hexagonal Mo5Ge3 (P63/mcm, no. 193) was studied in HSE06, where its local spin moment on Mo equals 0.44 Bohr magnetons.

Within PBE0, GaMo4S8 (F-43m) is found to have a local spin moment on Mo of 0.19 Bohr magnetons.

Within r2SCAN+D3, MoF5 (C2/m) (remark: D3 may have made this false) is found to have a local spin moment on Mo of 0.47 Bohr magnetons.

Within optB86b-vdW, beta-Mo2N is found to have a local spin moment on Mo of 0.00 Bohr magnetons.

Mo2S3 (P21/m) was studied in HSE06, where its local spin moment on Mo equals 0.17 Bohr magnetons.

Within HSEsol, monoclinic MoO2 is found to have a local spin moment on Mo of 0.42 Bohr magnetons.

Within B3LYP, δ-MoN (P63mc) is found to have a local spin moment on Mo of 0.00 Bohr magnetons.